Computed values

orthorhombic Ni₅GaAl₂ [Cmmm] by r2SCAN with the RPA's correction => RPA-corrected average energy of a set of vacancies 1.13 eV
D022 HfGa₃ [I4/mmm] by r2SCAN with the RPA's correction => RPA-corrected average energy of a set of vacancies 1.63 eV
hexagonal LaPd₅ [P6/mmm] by r2SCAN with the RPA's correction => RPA-corrected average energy of a set of vacancies 1.50 eV
hexagonal BaPt₅ [P6/mmm] by r2SCAN with the RPA's correction => RPA-corrected average energy of a set of vacancies 1.42 eV